- CuY2S3 (P-3m1): r2SCAN meta-GGA near-Fermi-level density of states (DOS, window half-width ≈ 0.2 eV) 0.241 states/eV per atom, direction-averaged Drude plasma frequency 3.353 eV, ab-plane unscreened plasma frequency 4.039 eV, c-axis Drude plasma frequency 1.051 eV, ρ0λ averaged over transport directions 26.41 10⁻¹⁶ Ω m², ρ0λ within the basal plane 18.17 10⁻¹⁶ Ω m²